According to PBEsol (partly with r2SCAN force constants) + T-matrix, Zn-site Er (Er_Zn) in ZnInGaO4 (indium gallium zinc oxide) in #160 (ordered model, q = +1) (remark: not checked against measurements; the defect's scattering is probably a little low; a weak resonance can come from the cell's size; the real, disordered material conducts heat much less well) has a resonant phonon-scattering frequency of 2.1 THz.

According to HSE06-D3(BJ)//r2SCAN+rVV10, the reaction O-H* + CoCp2 → O-Co(C5H5)* + CpH (first ligand exchange) on α-cristobalite SiO2(101) terminated by 4.9 non-geminal single silanol groups per nm² (1.63 nm² supercell) (remark: not checked against measurements) has an adsorption energy before reaction (negative if bound) of -0.77 eV and a reaction energy (from the separated reactants to the adsorbed products, before desorption) of -0.27 eV.